Simulation summary

compound & system & method & remark & removal energy (at the easiest site found, with any ligands taken from the surface) [eV] \\
\hline
aminated (001) face of monoclinic-phase HfO2 carrying 3.8 bridge-bonded NH2 and 3.8 bridge-bonded OH per square nanometer, after adsorbing 5.7 molecules of HCl per square nanometer & removal of one surface atom as HfCl4(g), 1.05 nm² supercell & HSE06//r2SCAN+rVV10 & not checked against measurements; a rebuilt layer, which a real surface needn't reach; an upper bound; the starting surface has a lower form & 3.03 \\
fluorinated bixbyite In2O3(111) (3.4 bridging F/nm²) after adsorption of 0.6 HF/nm² & removal of one surface atom as InF3(g), 1.78 nm² supercell & RPBE//r2SCAN+rVV10 & not checked against measurements; an upper bound & 4.44 \\
silicon (111) surface, fully hydrogen-terminated with one H per top Si atom, after adsorbing 2.6 HCl per nm² & removal of one surface atom as SiCl2(g), 1.15 nm² supercell & HSE06//r2SCAN+rVV10 & not checked against measurements; a rebuilt layer, which a real surface needn't reach; an upper bound & 1.60 \\
initially clean amorphous InGaZnO4 with 1.7 O atoms per nm² each replaced by 2 Cl & removal of one surface atom as ZnCl2(g), 1.16 nm² supercell & HSE06//r2SCAN+rVV10 & not checked against measurements; an upper bound; one patch of a glass that a learned potential made & 2.65 \\
O-covered Al(111) at a coverage of 29.0 O atoms/nm², starting from the clean surface & removal of one surface atom as AlO(g), 0.83 nm² supercell & rev-vdW-DF2//r2SCAN+rVV10 & not checked against measurements; a rebuilt layer, which a real surface needn't reach; an upper bound & 7.27 \\
Si0.5Ge0.5(100)-(2×1):Cl surface (one Cl on each dimer atom) with 13.1 O per nm² then adsorbed & removal of one surface atom as SiCl2(g), 1.23 nm² supercell & r2SCAN+rVV10 & not checked against measurements; a rebuilt layer, which a real surface needn't reach; an upper bound; one random arrangement of the alloy & 4.47 \\
Cl-covered Cu(111) at a coverage of 9.1 Cl atoms/nm², starting from the clean surface & removal of one surface atom as Cu(g), 0.66 nm² supercell & rev-vdW-DF2//r2SCAN+rVV10 & not checked against measurements; an upper bound & 3.75 \\
reconstructed hydroxylated (0001) surface of hexagonal La2O3 with 7.5 of its OH groups per nm² replaced by fluorine & removal of one surface atom as LaF3(g), 1.20 nm² supercell & HSE06//r2SCAN+rVV10 & not checked against measurements; an upper bound & 5.74 \\
initially clean Ge(100)-p(2×2) with buckled dimers after adsorption of 4.7 HF molecules per nm² & removal of one surface atom as GeF4(g), 1.28 nm² supercell & rev-vdW-DF2//r2SCAN+rVV10 & not checked against measurements; a rebuilt layer, which a real surface needn't reach; an upper bound & 3.00 \\
initially bare NiO(100) with 5.8 O per nm² removed and 2 Cl put in place of each & removal of one surface atom as NiCl2(g), 1.38 nm² supercell & RPBE//r2SCAN+rVV10 & not checked against measurements; a rebuilt layer, which a real surface needn't reach; an upper bound & 0.68 \\
β-Si3N4(0001) surface with initial F and NH coverages of 6.0 and 6.0 nm⁻², respectively, after uptake of 4.0 HF per nm² & removal of one surface atom as SiF4(g), 1.50 nm² supercell & HSE06//r2SCAN+rVV10 & not checked against measurements; a rebuilt layer, which a real surface needn't reach; an upper bound & 1.91 \\
Cl-covered Mo(110) at a coverage of 7.2 Cl atoms/nm², starting from the clean surface & removal of one surface atom as Mo(g), 0.84 nm² supercell & rev-vdW-DF2//r2SCAN+rVV10 & not checked against measurements; an upper bound & 7.59 \\
Cl-covered Pt(110) at a coverage of 13.8 Cl atoms/nm², starting from the clean surface & removal of one surface atom as PtCl3(g), 0.87 nm² supercell & r2SCAN+rVV10 & not checked against measurements; a rebuilt layer, which a real surface needn't reach; an upper bound; its electronic state is in doubt & 2.92 \\
Cl-covered Ru(0001) at a coverage of 11.9 Cl atoms/nm², starting from the clean surface & removal of one surface atom as RuCl3(g), 0.76 nm² supercell & r2SCAN+rVV10 & not checked against measurements; an upper bound & 4.07 \\
O-covered W(110) at a coverage of 28.3 O atoms/nm², starting from the clean surface & removal of one surface atom as WO3(g), 0.85 nm² supercell & r2SCAN+rVV10 & not checked against measurements; a rebuilt layer, which a real surface needn't reach; an upper bound & 7.74 \\
hydroxylated anatase TiO2(001) with 4.7 × 10¹⁴ terminal OH cm⁻² and 3.1 × 10¹⁴ adsorbed HCl cm⁻² & removal of one surface atom as H2O(g), 1.28 nm² supercell & HSE06//r2SCAN+rVV10 & not checked against measurements; an upper bound & 1.09 \\